Hf<sub>4</sub>GaGeC<sub>2</sub> in P-6m2 by HSE06 → average DOS within approximately ±0.2 eV of the Fermi level 0.272 states/eV per atom
BaZnGa in P63/mmc, on the lattice of SrZnGa by MS2 → average DOS within approximately ±0.2 eV of the Fermi level 1.115 states/eV per atom
ZrCu5P in P4/mmm by PBEsol → average DOS within approximately ±0.2 eV of the Fermi level 0.674 states/eV per atom
LaPdGaN in P4/nmm by BEEF-vdW → average DOS within approximately ±0.2 eV of the Fermi level 0.346 states/eV per atom